1. (110) surface of ZnF2, reaction Zn* + CH3CN(g) → Zn(CH3CN)* at a top Zn atom (originally bonded to 5 F), 1.65 nm² surface cell: HSE06-D3(BJ)//r2SCAN+rVV10 (remark: not checked against measurements) reaction energy for uptake of the ligand -1.20 eV
2. fluorinated (-111) surface of monoclinic HfO2 with 18.3 F atoms per nm², reaction Hf(acac)3* + F* + Hacac(g) → Hf(acac)4* + HF(g) at a top Hf atom (originally bonded to 6 F; already out on the surface, 6.3 Å from its lattice site), 1.31 nm² cell of a rebuilt version of the surface: HSE06-D3(BJ)//r2SCAN+rVV10 (remark: not checked against measurements; a state may be metastable; crowded by its periodic images; the surface has many rebuilt forms, and lower ones may exist; the surface is metastable, as it has a lower form) reaction energy for uptake of the ligand 0.71 eV